Q: What does r2SCAN meta-GGA give for Au in Fm-3m?
A: The Debye temperature from elastic constants is 129.3 K.
When Au (Fm-3m) is measured, the Debye temperature is 175 K (Bloch-Grüneisen fit to resistivity).